DFT results

isolated neutral He–Sb diatomic system, most stable electronic state found; scalar-relativistic r²SCAN; HOMO level at 2.4 Å separation -5.28 eV; HOMO level at 2.6 Å separation -5.48 eV; HOMO level at 2.8 Å separation -5.61 eV; HOMO level at 3 Å separation -5.69 eV; HOMO level at 3.25 Å separation -5.75 eV
amorphous In-Ga-Zn-O (In:Ga:Zn = 1:3:2), Ga atom (bonded to 4 O; 3.72 Å from the defect) at interstitial H (charge -1; as H on metal; nearest metals Zn at 1.7 Å, Zn at 1.7 Å, Ga at 2.8 Å, Ga at 3.0 Å and Ga at 3.4 Å); LAK on r²SCAN geometries (remark: such values missed their lab check; a learned potential made the glass; usually not the lowest form at this charge); nuclear quadrupole coupling constant C_Q of ⁷¹Ga -6.8 MHz